Calculated properties

When K2Pd2Ge (space group #71) is calculated with r²SCAN, the total magnetic moment per atom is 0.00 Bohr magnetons per atom.
We ran r²SCAN+rVV10 on Hg3GeTe5 (space group #20) and found that its total magnetic moment per atom is 0.00 Bohr magnetons per atom.
When YbB2 (space group P6/mmm) is calculated with r²SCAN (remark: the magnetic order is undecided), the total magnetic moment per atom is 0.00 Bohr magnetons per atom.
When HgB2Se2 (space group #164) is calculated with r²SCANh, the total magnetic moment per atom is 0.00 Bohr magnetons per atom.
We ran r²SCAN on CdIn2Sn (space group #123) and found that its total magnetic moment per atom is 0.00 Bohr magnetons per atom.
We ran r²SCAN on NiIrSi (space group #62) and found that its total magnetic moment per atom is 0.00 Bohr magnetons per atom.
When Mg4Hg2Si (space group P4/mmm) is calculated with r²SCAN, the total magnetic moment per atom is 0.00 Bohr magnetons per atom.
We ran r²SCAN on Mg5Al6O14 (space group C2/m) and found that its total magnetic moment per atom is 0.00 Bohr magnetons per atom.
When Zr2MoTc3 (space group #194) is calculated with r²SCAN, the total magnetic moment per atom is 0.00 Bohr magnetons per atom.
We ran r²SCAN on ZnMn3O7 (space group #173) (remark: the magnetic order is undecided) and found that its total magnetic moment per atom is 0.82 Bohr magnetons per atom.
When Cu4Hg2Zn (space group R-3) is calculated with r²SCAN, the total magnetic moment per atom is 0.00 Bohr magnetons per atom.
When Sc2CuZn (space group #225) is calculated with r²SCAN+rVV10, the total magnetic moment per atom is 0.00 Bohr magnetons per atom.